* Mg2OS4Zn3 in C2, #5: HSE06 mean bond length at the O site for 4-fold coordination 2.017 Å, mean bond length at the S site for 4-fold coordination 2.383 Å